transition-state theory on optB88-vdW//r²SCAN+rVV10 (no better than guessing on published processes) gives the initial uptake of bis(ethylcyclopentadienyl)ruthenium with no inhibitor on bare Ru(0001) versus hydroxylated monoclinic HfO2(-111), with 2.3 terminal OH and 2.3 bridging OH per nm² (precursor at 10 Pa) (remark: r2SCAN+rVV10 missed its lab check on sticking probabilities; first steps on ideal surfaces, not a film's selectivity; this approach missed its lab check on selectivity; uptake on Ru(0001) may be too high; uptake on crystalline HfO2 may be too high) a log10 of the uptake rate on Ru(0001) over that on crystalline HfO2 (150 °C) of 16.4, a log10 of the uptake rate on Ru(0001) over that on crystalline HfO2 (250 °C) of 13.1 and a log10 of the uptake rate on Ru(0001) over that on crystalline HfO2 (350 °C) of 11.1.